Computed values

DD-PBE0 on HSE06 geometries predicts that the complex formed by Mg on a lattice site and S on a lattice site (Mg_C–S_C) in cubic diamond (C) (charge -1, spin 1/2, about Cs symmetry, nucleus: C with 3 C at 1.52 to 1.54 Å and 1 S at 1.71 Å, 1.71 Å from the atom with the most spin, mean of 2 alike) (remark: this charge is never the stable one; probably depends on the cell's size) has an isotropic HFCC for ¹³C of 31.9 MHz, a ¹³C anisotropic hyperfine parameter b (A∥ = a + 2b) of 0.97 MHz and a Voronoi spin population of the atom of 0.020 electrons.
detailed balance with unit sticking on r²SCAN+rVV10//rev-vdW-DF2 gives SiCl3F adsorbed on Co/Si-terminated CoSi2(110) (remark: the same calculation in rev-vdW-DF2 missed its lab check on binding energies) a desorption rate constant at 200 °C, log10(k/s⁻¹) of 11.5, a desorption rate constant at 300 °C, log10(k/s⁻¹) of 12.2 and a desorption rate constant at 400 °C, log10(k/s⁻¹) of 12.7.
DFT-r2SCAN predicts that Bi on Si's site next to In on Si's site in diamond cubic Si (Fd-3m) (charge 0) (remark: such values missed their lab check; one k-point can split like atoms by about 0.3 eV; the frozen core may make Si's shifts 10 to 20% too large) has an initial-state Si 2p core-level shift (CLS) in binding energy vs. pristine bulk, mean over 3 atoms 3.1 Å from the defect centre of -0.42 eV, an initial-state Si 2p core-level shift (CLS) in binding energy vs. pristine bulk, mean over 3 atoms 3.3 Å from the defect centre of 0.22 eV, an initial-state Si 2p core-level shift (CLS) in binding energy vs. pristine bulk, mean over 5 atoms 4.1 Å from the defect centre of 0.07 eV, an initial-state Si 2p core-level shift (CLS) in binding energy vs. pristine bulk, mean over 3 atoms 4.8 Å from the defect centre of -0.08 eV and an initial-state Si 2p core-level shift (CLS) in binding energy vs. pristine bulk, mean over 2 atoms 5.8 Å from the defect centre of 0.10 eV.
PBEsol on HSE06 geometries gives the complex formed by a B dopant on a Si site and a N dopant on an O site (B_Si–N_O) in hafnon (HfSiO4) (charge -1, spin 1/2, about Cs symmetry, nucleus: Hf with 7 O at 2.12 to 2.30 Å and 1 N at 2.18 Å, 2.18 Å from the atom with the most spin) a Voronoi spin population of the atom of 0.006 electrons.
DFT-HSE06 gives a Mn dopant on a Ga site (Mn_Ga) in GaP (remark: this method missed its lab check) a highest thermodynamically stable charge state of 0.00 e and a minimum stable charge state of -1 e.
HSE06 ΔSCF on r²SCAN+rVV10 geometries gives a C atom (in C4F5; bonded to 2 F and C; C-F 1.32 to 1.33 Å, C-C 1.34 Å) of reacted hexafluorobutadiene (split into C4F5 (on O) and F (on Hf)) on aminated m-HfO2(001) (3.8 μ-NH2 nm⁻², 3.8 μ-OH nm⁻²) (coverage 0.95 per nm²) (remark: its lab check passed, but had no case like this; the surface is metastable, as it has a lower form; other products may be lower) a C 1s binding energy (referenced to the vacuum level of the adsorbate-free surface, calibrated to one measured line) of 293.33 eV.
DFT-PBEsol gives the band of the O-C stretch of CH3 bonded to O (mixed with the Hf-O stretch of O bonded to C and Hf; the higher in wavenumber of 2 such; one mode per cell) at the reacting site after the step O-Hf(OMe)3* + H2O → O-Hf(OH)(OMe)2* + MeOH (earlier: Hf(OMe)4 monomer binds at O-H and loses OMe as MeOH) on Q³ α-cristobalite SiO2(101) surface (4.9 SiOH nm⁻²) (1.6 nm² cell) (remark: the product may have lower forms) a mean length of the bonds involved in the stretch of 1.395 angstrom.
PW6B95-D3(BJ)//ωB97X-D3(BJ) predicts that the reactant complex of the gas-phase protolysis Ta(CH3O)4(NH2) + NH3 → Ta(CH3O)3(NH2)2 + CH3OH (singlet) (remark: not checked against measurements) has a ΔH_298 with respect to the isolated reactants of -46.1 kJ/mol.
r²SCAN+rVV10 predicts that polar orthorhombic (Pca21) Hf0.5Zr0.5O2 with Mg on 6.25% of the cation sites and Ta on 12.5% of the cation sites (stress-free, one quasi-random Hf13Zr13Ta4Mg2O64 cell, lowest unconstrained path found for polarization reversal in 32 formula units) (remark: not checked against measurements) has a ferroelectric switching barrier of 46.0 meV per formula unit.
r²SCAN+rVV10 predicts that P (Cmce) (black-phosphorus-type structure, axes a < c < b, in shear on (010) along [101], other stresses relaxed) (remark: this method missed its lab check) has an ideal shear strength τ_max (first peak of true stress vs. strain) of 0.70 GPa and a theoretical shear strength normalised by the shear modulus of 0.191.
DFT-r2SCAN predicts that an In atom (bonded to 5 O; to 6 O without the defect; 2.99 Å from the defect) at interstitial H (charge -1; as H on metal; nearest metals Ga at 1.6 Å, In at 2.5 Å, In at 2.8 Å, In at 3.0 Å and Ga at 3.2 Å) in a-InGaO (In:Ga = 2:1) (remark: such values missed their lab check, which had only other elements; a learned potential made the glass; usually not the lowest form at this charge) has a ¹¹⁵In quadrupolar coupling constant C_Q of 212 MHz and an electric field gradient asymmetry parameter of 0.11.
DFT-r2SCAN gives an O atom (bonded to 2 Ga and 1 Zn; 3.45 Å from the defect) at interstitial H (charge +1; as a hydroxyl; nearest metals Ga at 2.4 Å, Ga at 2.4 Å, Ga at 2.5 Å, Ga at 2.9 Å and Zn at 3.1 Å) in a-GaZnO (Ga:Zn = 5:1) (remark: not checked against measurements; a learned potential made the glass; without the cell's charged background, about 0.2 eV higher per unit of positive charge; with the core hole its sign may differ) an O 1s BE shift (initial state only) vs. mean O BE of the defect-free film of -0.13 eV and an initial-state O 1s core-level shift (CLS) from the same atom's binding energy in the pristine structure of 0.49 eV.